Computed values

formula & case & method & remark & result \\
\hline
amorphous phase of In-Ga-Zn-O with 1:1:2 cation stoichiometry & O atom (neighbours Zn at 1.88 Å (which has 3 O), In at 2.12 Å (5 O), In at 2.19 Å (5 O); 2.44 Å from the defect) at an O vacancy (charge +2; the missing O was bonded to 1 In and 3 Zn; nearest metals In at 2.1 Å, Zn at 2.3 Å, Zn at 2.5 Å, Zn at 2.8 Å and Ga at 3.4 Å) & HSE06 on r²SCAN geometries & such values missed their lab check; a learned potential made the glass & C_Q (e²qQ/h) of ¹⁷O 6.71 MHz; asymmetry parameter η of the electric field gradient tensor 0.39 \\
amorphous In-Ga oxide (In:Ga = 3:1) & In atom (bonded to 5 O; 3.76 Å from the defect) at an O vacancy holding one H (charge +1; as H on metal; the missing O was bonded to 3 In and 1 Ga; nearest metals In at 2.0 Å, In at 2.2 Å, In at 2.3 Å, Ga at 2.9 Å and In at 3.7 Å) & HSE06 on r²SCAN geometries & such values missed their lab check, which had only other elements; a learned potential made the glass & ¹¹⁵In quadrupole coupling C_Q (eQV_zz/h) 364 MHz \\